{"compound": "SrPtAs", "space_group": "P63/mmc", "system": "(11-20) surface, 8.6 Å film", "method": "PW91", "density of states N(E) averaged over approximately EF ± 0.4 eV [states/eV per atom]": 0.684}
{"compound": "A-type Y₂O₃", "method": "GGA-PBE", "formation energy [eV/atom]": -3.54, "measured": "Y2O3 (Ia-3): formation enthalpy = -1905.3 kJ/mol, or -3.9494 eV/atom (298 K)"}
{"compound": "LiNbO₃ (001) surface", "space_group": "C2/c", "system": "4.9 Å slab", "method": "WC", "remark": "doubtful: it includes the strain energy of another functional's geometry", "surface energy per unit area [J/m^2]": 1.72}
{"compound": "Ti₆C₅N (010) surface", "space_group": "C2/m", "system": "4.5 Å slab", "method": "r²SCAN", "remark": "doubtful: it includes the strain energy of another functional's geometry", "surface energy per unit area [J/m^2]": 4.09}
{"compound": "Ba₂N (11-20) surface", "space_group": "R-3m", "system": "8.1 Å slab", "method": "PET-OMAD-S (machine-learned potential)", "surface energy per unit area [J/m^2]": 0.12}
{"compound": "Fe₄Ni (100) surface", "space_group": "C2/m", "system": "5.7 Å slab", "method": "PET-OMat-S (machine-learned potential)", "surface energy per unit area [J/m^2]": 2.83}
{"compound": "ordered Hf₀.₅Ti₀.₅O₂ (010) surface", "space_group": "Pc", "system": "10.0 Å slab", "method": "GGA-PBE", "surface energy per unit area [J/m^2]": 1.29}
{"compound": "delta-AuSn", "space_group": "P6₃/mmc", "system": "Zn substituting for Sn, site fraction 1/16", "method": "BLYP", "density of states N(E) averaged over approximately EF ± 0.4 eV [states/eV per atom]": 0.342}